{"formula": "MnFeO4", "sg": "Pmn21", "xc": "r²SCAN+U", "D_calc [g/cm^3]": 4.67}
{"formula": "SrCaAg", "sg": "Cmcm", "xc": "r2SCAN", "D_calc [g/cm^3]": 3.64, "E_compound − E_competing phases [meV atom⁻¹]": 27, "atomisation energy per atom [eV atom⁻¹]": 2.44, "D(EF) [per eV per atom]": 0.80}